With r2SCAN meta-GGA, we obtain for Pd$_{8}$Er$_{3}$Sb$_{4}$ (space group Fm-3m) a mean Bader charge (Er) of 1.69 e, a mean Bader charge (Pd) of -0.55 e and a mean Bader charge (Sb) of -0.16 e.
Calculations on AuPd$_{2}$ (space group Immm) with r2SCAN meta-GGA yield a plasma frequency of 6.03 eV, a rms Fermi velocity of 4.53 ×10⁵ m/s, a resistivity times mean free path of 8.23 ×10⁻¹⁶ Ω m², a lowest plasma frequency of 5.78 eV, a highest plasma frequency of 6.18 eV and a resistivity times mean free path along best axis of 7.00 ×10⁻¹⁶ Ω m².
Calculations on Ca4AgO5 (space group I4/m) with r2SCAN meta-GGA yield a volume of 14 Å³ per atom.
Calculations on C13H9Fe2NO6S (space group P-1) with HSE06 hybrid DFT yield a calculated band gap of 3.3 eV.
Calculations on Ir$_{2}$RuNi (space group P4/mmm) with r2SCAN meta-GGA yield an interband ε2 (0.5 eV) of 180, an interband ε2 (0.75 eV) of 88, an interband ε2 (1 eV) of 86, an interband ε2 (1.25 eV) of 67, an interband ε2 (1.5 eV) of 51 and an interband ε2 (2 eV) of 37.
With r2SCAN+U shifted to the HSE06 gap, we obtain for In$_{2}$CeNaBr$_{6}$ (space group R3) a refractive index at long wavelengths of 1.82, an electronic permittivity of 3.30, a refractive index at 589 nm of 1.86, a birefringence at long wavelengths of 0.016, a birefringence at 589 nm of 0.018 and a Abbe number of 30.
With r2SCAN+rVV10, we obtain for La$_{2}$PSe (space group R-3m) a mean Bader charge (La) of 1.64 e, a mean Bader charge (P) of -1.85 e and a mean Bader charge (Se) of -1.42 e.
Calculations on C15 Mg$_{2}$Th with r2SCAN meta-GGA yield an absorption of a small sphere in water (400 to 700 nm) of 16 μm²/μm³ and an absorption of a small sphere in water (700 to 1350 nm) of 3.7 μm²/μm³.
With r2SCAN meta-GGA, we obtain for Al$_{4}$Ag$_{3}$MgCa$_{2}$ (space group P-4m2) a quadrupole coupling size (Mg) of 3.34 MHz and a highest NQR line (Mg) of 1.00 MHz.
Calculations on Nb6WPt (space group I4/mmm) with r2SCAN meta-GGA yield an interband ε2 (3 eV) of 17 and an interband ε2 (5 eV) of 16.
With r2SCAN meta-GGA, we obtain for Hf$_{3}$Te (space group I-4) a resistivity times mean free path along worst axis of 67.0 ×10⁻¹⁶ Ω m².
Calculations on C$_{18}$H$_{16}$BrFO$_{2}$ (space group P1) with r2SCAN+rVV10 yield a volume of 10 Å³ per atom.
Calculations on IrIn$_{2}$O$_{6}$ (space group Pnnm) with r2SCAN meta-GGA yield an electron density of states mass of 4.3 m_e, an effective density of conduction states at 300 K of 2.3e+20 per cm³, a distance to the next conduction band of its spin of 0.00 eV, a hole mass of 7.6 m_e, a hole density of states mass of 5.7 m_e and an effective density of valence states at 300 K of 3.4e+20 per cm³.
With HSE06 hybrid DFT, we obtain for Ca$_{2}$CmSbO$_{6}$ (space group Pc) a calculated least direct gap of 5.32 eV and a calculated band gap with spin-orbit coupling of 4.61 eV.
Calculations on OsCs$_{2}$O$_{4}$ (space group Cmcm) with r2SCAN+rVV10 shifted to the HSE06 gap yield a refractive index at long wavelengths of 1.80, an electronic permittivity of 3.22, a refractive index at 589 nm of 1.86, a birefringence at long wavelengths of 0.035, a birefringence at 589 nm of 0.039 and an onset of direct absorption at 1 per μm of 2.66 eV.
With r2SCAN meta-GGA, we obtain for Ag$_{4}$Pd$_{2}$Sr$_{3}$ (space group C2/m) a bulk modulus of 48 GPa.